Relaxed structures from a DFT study of an O vacancy near the interface of amorphous SiO2 on β-Ga2O3(-201)

They can include metastable forms and reference structures, such as a clean host or a free molecule. Learned potentials proposed many of the starting structures, and made any amorphous part.

A periodic cell (Ga60O155Si33, charge +1, net moment 1 μB), relaxed in HSE06:
248
Lattice="10.5862 0 0 0.3246 10.5813 0 0 0 27.0751" pbc="T T T"
Ga 4.089 6.876 0.339
Ga 7.989 0.607 0.385
Ga 10.246 2.915 0.696
Ga 1.744 4.784 0.694
O 9.773 1.129 0.83
O 3.502 5.187 0.788
O 5.814 7.203 0.917
O 8.031 9.411 0.896
O 1.423 3.04 1.098
O 8.967 6.577 1.07
O 2.039 0.297 1.214
O 10.787 8.905 1.248
O 6.919 1.659 1.393
O 3.01 8.035 1.381
Ga 6.368 8.861 1.385
O 4.096 2.39 1.484
O 6.281 4.489 1.465
O 5.112 10.129 1.527
O 9.044 3.896 1.586
O 0.817 6.005 1.674
Ga 4.548 4.104 2.213
Ga 0.14 0.088 2.295
Ga 5.302 1.229 2.35
Ga 7.422 3.244 2.31
Ga 6.57 6.114 2.341
Ga 9.028 8.464 2.269
Ga 2.462 2.13 2.428
Ga 1.467 7.559 2.45
Ga 3.517 9.62 2.459
Ga 9.679 5.486 2.562
O 7.199 8.015 2.986
O 9.511 10.064 3.241
O 0.771 1.554 3.288
O 1.697 9.328 3.342
O 2.963 3.717 3.377
O 5.053 5.695 3.367
O 10.045 7.306 3.418
O 3.463 0.761 3.465
O 5.771 2.88 3.457
O 7.941 5.344 3.459
O 6.365 0.096 3.62
O 8.531 2.273 3.635
O 0.134 4.384 3.719
O 4.55 8.536 3.672
O 2.321 6.541 3.781
Ga 8.026 0.61 4.176
Ga 10.213 2.698 4.21
Ga 1.834 4.834 4.251
Ga 4.04 6.879 4.28
Ga 6.195 9.055 4.285
Ga 1.541 9.422 5.249
Ga 3.41 0.937 5.323
Ga 5.594 3.08 5.275
Ga 7.769 5.234 5.308
Ga 9.932 7.329 5.297
O 7.287 3.551 5.848
O 1.03 7.766 5.847
O 3.224 9.832 5.837
O 5.1 1.4 5.861
O 9.467 5.65 5.876
O 0.051 0.042 6.011
O 7.892 0.717 6.043
O 6.575 6.422 6.024
O 8.72 8.516 5.991
O 2.256 2.145 6.082
O 10.092 2.814 6.07
O 4.437 4.255 6.081
O 1.678 4.915 6.103
O 3.847 7.027 6.111
O 6.016 9.168 6.093
Ga 9.385 10.045 7.038
Ga 6.09 0.366 7.136
Ga 0.694 1.565 7.088
Ga 8.296 2.464 7.075
Ga 2.893 3.671 7.123
Ga 10.503 4.55 7.114
Ga 5.049 5.792 7.107
Ga 2.079 6.668 7.094
Ga 7.196 7.927 7.111
Ga 4.229 8.804 7.133
O 9.492 1.226 8.083
O 3.271 5.415 8.121
O 0.529 6.089 8.117
O 5.442 7.553 8.096
O 2.673 8.208 8.101
O 7.611 9.684 8.081
O 4.843 10.366 8.108
O 6.767 1.887 8.153
O 1.097 3.317 8.156
O 8.942 3.959 8.152
O 10.409 8.954 8.241
O 1.699 0.488 8.317
O 6.1 4.722 8.314
O 8.25 6.817 8.285
O 3.92 2.614 8.375
Ga 9.936 7.285 8.83
Ga 7.774 5.154 8.908
Ga 1.506 9.396 8.86
Ga 3.37 0.951 8.975
Ga 5.596 3.07 8.966
Ga 9.356 1.332 9.928
Ga 0.956 3.42 10.037
Ga 3.133 5.519 9.977
Ga 5.275 7.665 9.962
Ga 7.435 9.813 9.954
O 6.999 8.085 10.397
O 9.158 10.242 10.4
O 4.826 5.963 10.466
O 0.418 1.766 10.575
O 2.634 3.873 10.609
O 9.827 7.302 10.68
O 4.192 8.911 10.685
O 1.319 9.41 10.691
O 5.984 0.359 10.819
O 3.148 1.141 10.786
O 5.632 3.237 10.818
O 7.669 5.199 10.779
O 2.039 6.761 10.772
O 10.365 4.572 10.929
O 8.323 2.283 11.257
Ga 7.979 7.034 11.606
Ga 10.226 9.167 11.606
Ga 0.499 6.179 11.685
Ga 2.704 8.365 11.74
Ga 5.742 4.918 11.8
Ga 1.492 0.695 11.906
Ga 6.423 1.835 11.968
Ga 3.542 2.79 12.01
Ga 8.777 4.135 11.978
Ga 4.668 10.446 11.952
O 8.648 8.644 12.452
O 10.383 0.165 12.635
O 6.369 6.472 12.627
O 2.942 9.999 12.68
O 4.763 1.583 12.773
O 4.2 4.411 12.823
O 0.691 7.854 12.83
Ga 9.125 1.408 12.903
O 1.928 2.304 12.924
O 8.965 5.945 12.941
O 1.417 5.155 13.016
O 3.655 7.28 13.013
O 6.979 3.681 13.161
O 5.701 9.369 13.177
O 7.49 0.739 13.336
O 9.688 3.097 13.338
Ga 7.477 9.51 13.521
Ga 3.096 5.674 13.565
Ga 0.841 3.534 13.73
Ga 5.388 7.636 13.718
Si 8.404 6.569 14.41
O 7.385 7.849 14.521
Si 0.546 7.876 14.46
Si 6.982 3.862 14.812
O 9.768 7.214 15.04
O 0.85 9.374 14.951
O 1.655 6.862 15.062
O 7.788 5.247 15.154
O 0.758 4.179 15.445
O 4.848 7.273 15.418
O 7.641 2.542 15.512
O 5.493 3.964 15.481
O 3.148 5.161 15.638
O 9.259 0.394 15.651
Si 1.508 5.494 15.936
Si 0.494 10.445 16.094
O 1.155 1.148 16.285
Si 8.095 1.274 16.39
Si 4.184 4.104 16.392
O 3.232 2.808 16.452
Si 4.872 8.057 16.777
O 6.862 0.358 16.922
O 3.93 9.401 16.862
O 6.391 8.496 17.199
Si 2.109 2.011 17.294
O 0.95 5.925 17.366
O 0.554 9.575 17.446
O 8.87 1.76 17.712
O 4.519 4.597 17.907
O 4.249 7.165 18.001
Si 6.763 9.814 18.04
O 3.005 1.067 18.229
O 7.978 4.156 18.21
O 1.262 2.934 18.332
Si 3.827 10.135 18.306
Si 10.771 6.272 18.744
O 9.147 6.404 18.714
Si 4.868 5.922 18.797
Si 8.38 2.744 18.863
O 6.462 6.178 18.879
Si 1.034 9.21 18.936
O 5.374 10.171 18.863
Si 7.88 5.485 19.128
O 8.007 9.556 19.071
O 2.618 9.457 19.188
O 0.764 7.663 19.28
O 7.05 2.164 19.605
Si 0.568 3.456 19.702
O 0.558 5.067 19.738
O 9.65 2.885 19.84
O 10.603 10.099 19.852
O 4.266 5.867 20.303
Si 9.058 9.809 20.285
O 7.902 5 20.676
Si 7.008 1.542 21.102
O 1.279 3.032 21.069
O 8.189 0.465 21.153
O 9.195 8.565 21.329
O 5.592 0.801 21.422
O 3.46 2.193 21.928
Si 4.36 5.536 21.889
O 3.478 10.086 21.901
Si 7.289 4.364 22.031
O 7.347 2.747 22.115
Si 4.183 0.81 22.176
O 5.715 4.705 22.151
Si 2.309 3.272 22.262
O 3.028 4.706 22.292
O 0.971 8.706 22.678
Si 9.851 8.635 22.805
O 4.42 6.809 22.901
Si 2.214 9.721 22.883
O 8.182 4.957 23.226
O 1.301 0.522 23.372
O 9.348 10.005 23.509
O 9.306 7.346 23.598
O 1.545 3.027 23.693
O 4.44 0.772 23.792
Si 8.219 6.262 24.17
O 6.699 6.783 24.26
Si 5.152 7.209 24.309
O 5.328 8.85 24.26
Si 0.979 1.706 24.424
O 9.99 1.578 24.73
Si 4.435 10.069 24.653
Si 9.028 0.246 24.903
O 7.701 0.737 25.641
O 8.656 5.849 25.645
O 4.257 6.886 25.583
O 1.745 1.412 25.822
O 9.924 9.703 25.929
O 1.799 9.359 26.211
O 4.073 10.382 26.158
O 10.803 7.227 26.289
Si 2.231 0.131 26.692
O 10.676 4.646 26.713
Si 0.373 8.768 26.687
Si 9.766 6.051 26.788

A periodic cell (Ga60O155Si33), relaxed in HSE06:
248
Lattice="10.5862 0 0 0.3246 10.5813 0 0 0 27.0751" pbc="T T T"
Ga 4.083 6.857 0.295
Ga 7.973 0.612 0.363
Ga 10.235 2.914 0.66
Ga 1.727 4.786 0.687
O 9.753 1.136 0.849
O 3.482 5.188 0.82
O 5.798 7.197 0.911
O 8.018 9.421 0.906
O 1.4 3.051 1.116
O 8.94 6.562 1.068
O 2.027 0.306 1.21
Ga 6.35 8.86 1.337
O 10.751 8.9 1.264
O 6.916 1.656 1.405
O 3.009 8.021 1.368
O 4.087 2.396 1.485
O 6.269 4.492 1.468
O 5.108 10.132 1.526
O 9.042 3.885 1.587
O 0.804 6.001 1.685
Ga 4.532 4.109 2.21
Ga 0.128 0.095 2.278
Ga 5.294 1.231 2.335
Ga 7.415 3.247 2.302
Ga 6.559 6.12 2.334
Ga 9.009 8.476 2.278
Ga 2.449 2.122 2.413
Ga 1.464 7.563 2.425
Ga 3.499 9.624 2.417
Ga 9.666 5.483 2.549
O 7.175 8.02 2.978
O 0.764 1.545 3.301
O 1.687 9.323 3.332
O 9.504 10.069 3.257
O 2.953 3.706 3.389
O 5.048 5.698 3.376
O 10.015 7.303 3.421
O 3.452 0.761 3.459
O 5.762 2.885 3.457
O 7.929 5.341 3.458
O 6.346 0.112 3.633
O 8.513 2.286 3.652
O 10.7 4.392 3.732
O 4.518 8.55 3.67
O 2.301 6.548 3.782
Ga 8.013 0.615 4.169
Ga 10.205 2.697 4.199
Ga 1.822 4.836 4.238
Ga 4.023 6.887 4.264
Ga 6.17 9.062 4.261
Ga 1.534 9.42 5.229
Ga 3.402 0.936 5.307
Ga 5.587 3.078 5.268
Ga 7.763 5.228 5.3
Ga 9.925 7.323 5.29
O 3.21 9.837 5.842
O 5.087 1.403 5.868
O 7.276 3.552 5.859
O 9.455 5.65 5.887
O 1.02 7.769 5.85
O 0.05 0.035 6.016
O 7.886 0.715 6.046
O 6.574 6.415 6.031
O 8.72 8.51 6.001
O 2.253 2.14 6.088
O 10.087 2.81 6.07
O 4.434 4.25 6.086
O 1.673 4.915 6.099
O 3.842 7.027 6.105
O 6.009 9.163 6.081
Ga 9.382 10.041 7.033
Ga 6.086 0.362 7.126
Ga 0.691 1.561 7.081
Ga 8.293 2.46 7.072
Ga 2.889 3.669 7.117
Ga 10.5 4.546 7.107
Ga 5.045 5.79 7.099
Ga 2.075 6.667 7.084
Ga 7.192 7.925 7.102
Ga 4.225 8.802 7.12
O 9.489 1.223 8.085
O 3.267 5.415 8.118
O 0.526 6.086 8.117
O 5.437 7.552 8.092
O 2.671 8.204 8.099
O 7.604 9.682 8.079
O 4.841 10.361 8.107
O 6.764 1.882 8.156
O 1.094 3.317 8.155
O 8.94 3.954 8.156
O 10.403 8.954 8.248
O 1.693 0.489 8.322
O 6.093 4.723 8.32
O 8.243 6.818 8.292
O 3.915 2.615 8.379
Ga 9.933 7.281 8.825
Ga 7.771 5.151 8.904
Ga 1.504 9.393 8.854
Ga 3.368 0.949 8.969
Ga 5.593 3.067 8.963
Ga 9.355 1.331 9.928
Ga 7.432 9.813 9.949
Ga 0.955 3.42 10.033
Ga 3.131 5.518 9.972
Ga 5.274 7.665 9.954
O 6.995 8.085 10.4
O 9.155 10.242 10.4
O 4.823 5.964 10.466
O 0.417 1.767 10.576
O 2.633 3.873 10.608
O 9.828 7.299 10.678
O 4.193 8.908 10.685
O 1.32 9.408 10.688
O 5.985 0.358 10.82
O 3.149 1.139 10.783
O 5.632 3.236 10.818
O 7.669 5.196 10.778
O 2.039 6.761 10.77
O 10.365 4.569 10.93
O 8.325 2.281 11.26
Ga 7.98 7.032 11.605
Ga 10.227 9.165 11.601
Ga 0.5 6.177 11.685
Ga 2.704 8.362 11.74
Ga 5.74 4.919 11.796
Ga 1.494 0.694 11.902
Ga 4.671 10.444 11.95
Ga 6.427 1.835 11.97
Ga 3.543 2.791 12.009
Ga 8.777 4.131 11.979
O 8.651 8.641 12.45
O 10.385 0.163 12.63
O 6.371 6.468 12.625
O 2.945 9.997 12.677
O 4.763 1.581 12.772
O 4.2 4.411 12.822
O 0.696 7.853 12.828
Ga 9.129 1.404 12.914
O 1.93 2.303 12.922
O 8.969 5.941 12.939
O 1.423 5.152 13.011
O 3.658 7.277 13.012
O 6.987 3.672 13.165
O 5.706 9.366 13.175
O 7.492 0.734 13.335
O 9.694 3.095 13.339
Ga 7.482 9.505 13.523
Ga 3.098 5.673 13.578
Ga 0.847 3.535 13.733
Ga 5.39 7.633 13.718
Si 8.413 6.564 14.412
O 7.395 7.843 14.516
Si 0.555 7.876 14.46
Si 6.992 3.851 14.819
O 0.86 9.374 14.944
O 9.778 7.21 15.035
O 1.664 6.858 15.055
O 7.799 5.239 15.151
O 0.76 4.186 15.442
O 4.867 7.268 15.418
O 7.648 2.531 15.519
O 5.5 3.961 15.477
O 9.28 0.401 15.644
O 3.156 5.159 15.631
Si 1.516 5.495 15.942
Si 0.508 10.436 16.103
O 1.177 1.13 16.304
Si 8.119 1.269 16.407
O 3.236 2.806 16.437
Si 4.191 4.099 16.392
Si 4.904 8.054 16.78
O 6.899 0.342 16.942
O 3.973 9.402 16.854
O 6.428 8.484 17.195
Si 2.137 1.999 17.308
O 0.965 5.933 17.368
O 0.552 9.546 17.437
O 8.909 1.76 17.713
O 4.52 4.593 17.902
O 4.274 7.159 17.995
Si 6.799 9.791 18.061
O 3.063 1.067 18.22
O 8.031 4.146 18.204
O 1.295 2.926 18.34
Si 3.858 10.126 18.308
O 9.166 6.402 18.714
Si 4.886 5.915 18.799
O 6.483 6.154 18.844
Si 0.203 6.272 18.757
Si 8.421 2.738 18.878
Si 1.042 9.212 18.94
O 5.403 10.141 18.867
Si 7.902 5.474 19.121
O 2.629 9.451 19.146
O 8.034 9.525 19.093
O 0.778 7.664 19.288
O 7.085 2.165 19.599
Si 0.611 3.447 19.723
O 0.584 5.06 19.735
O 10.611 10.119 19.828
O 9.693 2.875 19.851
O 4.29 5.864 20.299
Si 9.085 9.806 20.315
O 7.909 4.992 20.663
Si 7 1.543 21.104
O 1.343 3.033 21.073
O 8.183 0.462 21.156
O 5.574 0.84 21.383
O 9.277 8.579 21.36
O 3.411 10.201 21.824
Si 4.371 5.55 21.898
O 3.539 2.272 22.024
Si 7.299 4.367 22.031
O 7.367 2.752 22.106
O 5.726 4.71 22.145
Si 4.174 0.818 22.193
Si 2.339 3.296 22.303
O 3.019 4.755 22.298
O 1.026 8.743 22.793
Si 9.94 8.662 22.847
O 4.451 6.829 22.887
Si 2.328 9.762 23.044
O 8.217 4.974 23.199
O 1.236 0.581 23.322
O 9.348 10.019 23.526
O 9.339 7.365 23.617
O 1.529 3.078 23.714
O 4.469 0.659 23.776
Si 8.237 6.281 24.146
O 6.714 6.772 24.234
Si 5.164 7.204 24.32
Si 0.955 1.725 24.399
O 5.302 8.811 24.408
Si 4.186 9.943 24.54
O 9.96 1.622 24.744
Si 9.011 0.282 24.898
O 7.688 0.788 25.64
O 8.643 5.837 25.63
O 4.271 6.728 25.563
O 1.677 1.433 25.834
O 9.864 9.733 25.96
O 4.01 10.373 26.104
O 1.74 9.37 26.248
O 10.762 7.241 26.303
Si 2.215 0.142 26.663
O 10.663 4.652 26.714
Si 0.319 8.787 26.691
Si 9.737 6.053 26.776

A periodic cell (Ga120O311Si66, charge +2), relaxed in HSE06:
497
Lattice="10.9108 10.5813 0 -10.2616 10.5813 0 0 0 27.0751" pbc="T T T"
Ga 4.363 6.784 0.097
Ga 0.177 13.357 0.155
Ga -6.516 6.856 0.317
Ga -2.245 11.155 0.313
Ga -0.242 3.001 0.61
Ga 2.062 15.405 0.627
Ga 1.83 4.935 0.671
O 3.601 5.272 0.79
O 3.478 8.301 0.818
O -2.525 9.373 0.811
O -0.517 11.695 0.798
O -0.692 1.222 0.912
O 6 7.149 0.869
O -4.8 7.219 0.908
O 3.81 15.801 0.911
O 7.99 9.364 0.981
O 1.487 3.199 1.109
O -1.543 6.666 1.067
O 0.274 9.041 1.122
O -8.293 11.031 1.092
O 1.768 13.664 1.056
O -1.275 17.139 1.053
O 2.649 10.681 1.195
O 0.421 19.557 1.228
O -7.615 8.075 1.33
Ga -4.21 8.88 1.267
Ga 8.586 11.065 1.289
O -3.315 12.199 1.335
O -1.047 14.346 1.3
Ga 6.32 8.826 1.449
O -5.462 10.157 1.405
O -6.118 13.017 1.428
O -3.872 15.034 1.419
O -1.48 3.94 1.529
O -4.287 4.546 1.486
O 7.32 12.306 1.454
O 4.49 13.014 1.512
O 0.895 6.163 1.644
O 5.203 10.191 1.686
O 1.166 16.592 1.704
Ga 0.409 10.731 2.134
Ga -2.666 13.764 2.108
Ga -1.543 8.471 2.17
Ga -5.598 14.672 2.218
Ga 4.874 14.744 2.231
Ga -1.22 18.92 2.226
Ga -3.113 3.361 2.337
Ga -7.033 9.635 2.338
Ga -9.954 10.726 2.283
Ga -4.931 11.828 2.283
Ga 2.813 12.768 2.347
Ga -3.558 16.649 2.296
Ga -4.021 6.178 2.354
Ga 5.69 11.898 2.414
Ga -7.744 12.766 2.362
Ga -0.492 15.859 2.358
Ga -0.866 5.493 2.503
Ga 1.769 18.167 2.451
Ga 1.298 7.571 2.72
Ga 3.584 9.799 2.679
O -3.367 8.026 2.935
O 7.233 7.987 3.043
O 9.414 10.31 3.008
O -1.043 10.046 3.188
O 1.172 12.06 3.213
O 0.865 1.617 3.322
O -8.876 9.394 3.301
O 3.061 3.714 3.391
O -2.598 5.347 3.436
O -5.496 5.728 3.416
O 5.186 5.685 3.356
O -0.508 7.347 3.432
O 1.81 9.254 3.365
O -6.766 11.344 3.38
O -4.452 13.45 3.406
O 3.312 14.308 3.397
O -2.168 15.891 3.368
O -0.111 18.038 3.427
O 6.155 13.516 3.501
O 4.618 8.533 3.649
O -6.028 8.57 3.613
O -3.871 10.681 3.56
O 3.846 11.46 3.553
O -1.665 12.847 3.55
O -2 2.372 3.662
O 0.21 4.45 3.682
O 2.448 6.515 3.724
O 6.756 10.729 3.698
O 0.491 14.926 3.687
O 2.656 17.166 3.785
Ga -2.209 11.195 4.113
Ga 0.027 13.223 4.146
Ga -0.294 2.76 4.205
Ga 1.927 4.823 4.25
Ga -4.379 9.072 4.234
Ga 2.172 15.444 4.223
Ga -6.539 6.929 4.269
Ga 4.158 6.858 4.268
Ga 6.277 9.073 4.303
Ga 8.385 11.31 4.267
Ga -9.012 9.455 5.232
Ga -6.824 11.545 5.245
Ga -4.633 13.674 5.213
Ga -2.425 15.818 5.224
Ga -2.782 5.243 5.296
Ga -0.632 7.343 5.34
Ga 1.589 9.44 5.285
Ga 5.951 13.699 5.31
Ga -0.287 17.946 5.278
Ga 3.78 11.574 5.399
O 1.086 7.753 5.799
O -7.328 9.865 5.801
O 3.282 9.855 5.828
O -5.138 11.997 5.815
O -2.936 14.15 5.787
O -0.752 16.264 5.841
O -3.261 3.575 5.88
O -1.083 5.655 5.866
O 5.476 12.019 5.918
O 1.392 18.391 5.854
O 0.064 0.068 5.987
O -3.965 6.433 6.028
O -1.833 8.534 6.001
O 8.756 8.557 5.983
O 0.413 10.631 6.012
O -2.335 11.31 5.995
O -0.133 13.386 6.022
O -3.624 17.005 5.985
O -0.445 2.848 6.07
O 1.725 4.929 6.093
O 3.901 7.033 6.093
O -6.708 7.061 6.106
O -4.54 9.179 6.056
O 6.049 9.181 6.105
O 8.26 11.345 6.101
O -7.964 12.739 6.069
O 2.601 12.756 6.118
O -5.781 14.846 6.064
O 4.785 14.862 6.104
O 2.024 15.523 6.088
Ga -1.181 10.069 7.037
Ga -1.94 13.064 7.02
Ga 0.733 1.587 7.078
Ga -2.257 2.498 7.121
Ga 2.941 3.678 7.117
Ga -0.043 4.563 7.119
Ga -5.506 5.82 7.104
Ga 5.106 5.795 7.085
Ga 2.127 6.671 7.09
Ga -3.366 7.949 7.108
Ga 7.239 7.933 7.096
Ga -6.331 8.833 7.113
Ga 4.275 8.812 7.132
Ga 9.421 10.065 7.064
Ga -4.153 10.971 7.1
Ga 1.034 12.171 7.097
Ga 3.234 14.289 7.138
Ga 0.27 15.154 7.078
Ga 2.429 17.278 7.088
Ga 6.446 10.973 7.189
O -1.054 1.25 8.102
O 3.301 5.428 8.12
O 0.56 6.116 8.104
O -5.115 7.575 8.088
O 5.48 7.553 8.086
O -7.881 8.238 8.094
O 2.699 8.227 8.08
O -2.954 9.712 8.072
O 7.64 9.703 8.096
O -5.715 10.389 8.088
O 4.864 10.38 8.122
O -0.753 11.818 8.069
O -3.469 12.492 8.111
O -1.293 14.557 8.098
O 3.612 16.022 8.122
O 0.876 16.692 8.1
O 1.134 3.334 8.16
O -1.604 3.99 8.169
O -0.144 8.964 8.237
O 7.127 12.497 8.203
O 1.431 13.917 8.156
O -4.462 4.747 8.323
O -2.299 6.842 8.291
O -8.536 11.085 8.31
O 2.044 11.079 8.323
O -4.127 15.316 8.305
O -1.978 17.415 8.275
O 0.177 19.553 8.25
O -6.308 13.21 8.376
O 4.265 13.214 8.387
Ga -0.295 17.879 8.833
Ga -2.787 5.181 8.915
Ga -0.615 7.301 8.855
Ga -9.05 9.414 8.867
Ga 1.534 9.405 8.878
Ga -2.449 15.744 8.888
Ga -6.864 11.548 8.973
Ga 3.713 11.55 8.989
Ga -4.63 13.664 8.963
Ga 5.934 13.683 8.989
Ga -0.892 11.908 9.916
Ga -1.214 1.341 9.952
Ga 0.974 3.428 10.044
Ga 3.134 5.531 9.982
Ga -5.296 7.673 9.957
Ga 5.294 7.666 9.955
Ga -3.134 9.826 9.956
Ga 7.452 9.82 9.976
Ga 1.297 13.998 10.037
Ga 3.466 16.11 9.981
O -3.572 8.094 10.394
O 7.015 8.087 10.396
O -1.405 10.24 10.411
O 9.176 10.249 10.412
O -5.752 5.972 10.47
O 4.83 5.969 10.461
O 0.437 1.776 10.589
O 2.649 3.884 10.62
O 0.751 12.343 10.581
O 2.974 14.459 10.61
O -0.727 7.31 10.71
O -6.379 8.927 10.671
O 4.207 8.908 10.685
O 1.332 9.405 10.713
O -0.422 17.888 10.682
O 1.65 19.996 10.696
O -2.894 5.21 10.783
O 2.039 6.767 10.801
O 6.321 10.949 10.835
O -4.258 10.955 10.828
O -7.103 11.734 10.786
O 3.483 11.721 10.797
O -4.61 13.834 10.819
O 5.948 13.836 10.842
O -2.565 15.781 10.758
O 2.361 17.355 10.753
O -0.201 4.58 10.943
O 0.115 15.156 10.909
O -1.927 12.86 11.243
O 8.66 12.875 11.278
Ga -2.6 7.035 11.612
Ga -2.269 17.608 11.602
Ga -0.025 19.752 11.626
Ga 0.51 6.182 11.735
Ga -7.874 8.382 11.72
Ga -0.343 9.163 11.65
Ga 0.834 16.761 11.676
Ga 2.73 8.365 11.756
Ga -4.542 15.502 11.805
Ga 6.049 15.506 11.831
Ga -5.91 10.463 11.945
Ga -8.762 11.294 11.923
Ga 1.831 11.272 11.921
Ga -1.791 4.137 11.977
Ga 4.683 10.453 11.964
Ga -3.832 12.439 11.991
Ga 6.756 12.431 11.992
Ga -6.729 13.393 12.042
Ga 3.873 13.389 12.031
Ga -1.47 14.714 11.954
O -1.942 8.644 12.457
O 8.653 8.641 12.456
O -4.216 6.482 12.62
O 6.381 6.459 12.61
O -7.634 10.009 12.677
O 2.96 9.997 12.694
O 0.143 10.735 12.685
O 10.719 10.75 12.654
O -5.5 12.176 12.778
O 5.09 12.173 12.786
O 1.015 18.423 12.848
O 4.189 4.433 12.856
O 0.682 7.892 12.944
Ga -1.127 11.983 12.882
Ga 9.458 11.988 12.95
O 2.26 12.883 12.921
O 4.498 15.023 12.864
O -1.303 16.504 12.938
O 1.924 2.318 12.95
O -1.626 5.94 12.955
O -6.942 7.288 12.972
O 3.657 7.275 13.023
O 1.736 15.725 13.001
O 1.417 5.147 13.051
O -4.887 9.378 13.185
O 5.709 9.356 13.184
O -3.294 14.211 13.178
O 7.259 14.264 13.171
O -2.753 11.313 13.35
O 7.815 11.314 13.338
O -0.573 13.675 13.314
O -0.9 3.106 13.362
Ga -3.108 9.505 13.531
Ga 7.485 9.499 13.536
Ga 3.083 5.693 13.646
Ga 3.382 16.297 13.601
Ga -5.212 7.639 13.694
Ga 5.4 7.616 13.711
Ga 1.164 14.105 13.719
Ga 0.835 3.54 13.786
Si -2.202 6.547 14.428
Si -1.866 17.11 14.413
O -3.209 7.839 14.526
O 7.392 7.821 14.516
Si 0.867 18.406 14.477
Si 0.534 7.831 14.577
Si -3.66 3.86 14.825
Si -3.281 14.389 14.83
O -0.495 17.736 15.047
O 1.156 19.89 15.013
O 1.669 6.786 15.09
O -0.835 7.136 15.098
O 1.984 17.366 15.055
O -2.847 5.239 15.16
O -2.488 15.787 15.152
O -5.851 7.207 15.348
O 0.816 9.215 15.345
O 4.862 7.148 15.384
O 1.062 14.711 15.434
O 0.743 4.164 15.517
O -2.58 13.083 15.536
O 7.921 13.122 15.501
O -4.767 14.466 15.514
O 5.776 14.548 15.523
O 9.579 11.016 15.572
O 3.136 5.092 15.729
O 3.419 15.688 15.811
O -1.057 10.824 15.85
Si 1.505 5.463 16.037
Si 1.78 16.018 15.985
Si 0.77 21.021 16.09
O 1.11 1.143 16.226
O 1.452 11.669 16.264
Si 8.392 11.839 16.345
Si 0.452 10.391 16.383
O -7.016 13.271 16.445
Si -6.083 14.585 16.425
Si -2.189 11.826 16.462
O 3.617 13.28 16.523
Si 4.495 14.633 16.488
Si -5.869 7.99 16.71
Si 4.879 7.922 16.757
O -6.859 9.296 16.838
O 3.999 9.309 16.8
O 7.201 10.82 16.756
O -4.353 8.531 17.027
O -3.504 10.992 16.969
O 6.395 8.358 17.193
Si 2.416 12.506 17.28
Si -8.213 12.559 17.267
O 1.077 16.494 17.336
O 0.933 5.996 17.44
O 0.728 20.245 17.494
O 9.11 12.314 17.7
O -1.408 12.295 17.781
O 4.222 7.009 17.944
Si 6.787 9.739 17.919
Si -4.062 9.812 17.923
O 0.563 9.866 17.938
O 4.492 4.445 17.955
O -6.357 7.092 17.977
O 4.878 15.119 17.999
Si 3.91 10.052 18.247
O -7.445 11.545 18.236
O 3.193 11.483 18.242
O 1.515 13.493 18.198
O 1.236 2.966 18.272
O -2.605 4.151 18.285
Si -6.975 10.026 18.29
O -2.46 14.553 18.429
O 5.453 10.215 18.74
Si 4.742 5.793 18.849
Si -5.712 5.904 18.845
O -5.405 10.086 18.812
O -1.286 16.808 18.822
Si 0.34 16.782 18.75
Si -2.236 2.703 18.892
O -4.114 6.201 18.918
Si 0.194 6.314 18.857
O -1.441 6.407 18.86
O 8.015 9.516 18.945
O -2.879 9.408 19.038
Si -1.888 13.174 19.016
Si 1.161 19.766 18.973
O -3.939 16.635 19.059
Si -2.716 5.463 19.22
O 2.914 9.157 19.162
O -8.142 9.32 19.174
O 0.836 18.216 19.238
Si 1.304 9.235 19.264
Si -2.54 15.912 19.308
O 0.737 7.721 19.432
O 7.332 12.708 19.603
Si 0.925 13.973 19.627
Si 0.578 3.428 19.688
O -3.139 12.379 19.697
O 0.82 15.581 19.703
O -0.926 2.837 19.831
O 0.564 5.046 19.781
O -0.561 13.351 19.917
O 0.178 20.637 19.944
O 4.005 5.691 20.294
Si 8.873 9.731 20.296
O 4.597 16.528 20.345
Si -2.56 9.507 20.561
O 1.015 10.154 20.6
O -2.765 4.976 20.77
O 1.927 13.542 20.778
O -2.539 15.405 20.851
O 1.39 2.94 20.982
O -5.48 11.915 21.048
Si -3.877 12.062 21.099
Si 7.096 12.077 21.09
O -1.514 8.572 21.23
O 8.189 10.892 21.184
O -1.354 18.998 21.241
O -3.316 10.543 21.445
O 5.594 11.539 21.382
O -7.776 10.461 21.696
Si 4.094 5.458 21.912
Si 4.606 16.172 21.944
Si -3.437 4.288 22.088
O 3.24 10.267 22.075
O -3.307 13.129 22.136
O 7.539 13.256 22.104
Si 1.594 10.158 22.155
Si -6.581 11.483 22.172
Si 2.477 13.971 22.235
Si -3.27 14.757 22.151
O -4.839 15.146 22.188
O 5.908 15.241 22.176
O 3.209 15.415 22.26
O 2.711 4.735 22.425
Si 4.331 11.466 22.426
Si 1.921 3.309 22.463
O 3.628 12.896 22.493
O 0.984 19.25 22.472
O 0.714 8.847 22.732
Si -0.624 18.953 22.688
O 4.322 6.821 22.753
Si -0.883 8.55 22.808
Si -8.794 9.782 22.814
O -7.213 12.805 22.815
O -6.14 6.856 22.957
O 1.263 11.336 23.193
O -2.584 4.815 23.344
O 1.231 13.883 23.273
O -0.976 17.524 23.349
O -1.35 7.137 23.4
O -5.763 10.802 23.383
O -9.581 11.037 23.437
O -2.346 15.189 23.388
O -1.727 9.725 23.502
O 0.708 3.07 23.569
O 9.002 9.561 23.588
O -7.772 9.18 23.902
O 4.945 11.361 23.91
O 6.692 6.746 23.975
O -0.945 12.162 23.994
Si 5.17 7.27 24.077
O 5.391 8.868 24.065
Si 0.632 12.585 24.074
Si -2.133 16.635 24.083
Si -2.451 6.192 24.17
Si 0.227 1.695 24.333
O -3.913 6.835 24.281
Si -5.492 7.173 24.443
Si -6.461 9.909 24.536
O -1.387 1.433 24.593
Si -1.491 10.801 24.699
Si 8.73 10.566 24.805
O -5.423 8.752 24.885
Si 5.534 10.241 24.875
O 7.126 10.629 25.151
O 4.399 6.785 25.386
O -2.715 11.181 25.642
O 0.902 12.776 25.631
O -1.731 16.407 25.62
O 4.555 17.085 25.61
O -1.923 5.894 25.65
O -0.463 9.967 25.683
O 1.009 1.628 25.802
O -6.935 10.829 25.795
O 1.975 9.387 26.089
O 9.455 9.917 26.101
O 0.146 7.43 26.181
O -9.151 9.608 26.163
O 4.561 10.123 26.19
O 0.242 18.051 26.15
Si 0.471 8.976 26.523
Si -8.376 10.979 26.514
O 0.529 15.482 26.573
O 0.177 4.819 26.699
Si -0.773 6.201 26.727
Si -0.549 16.72 26.666
Si 0.384 19.555 26.653
Si 3.235 9.709 27.058
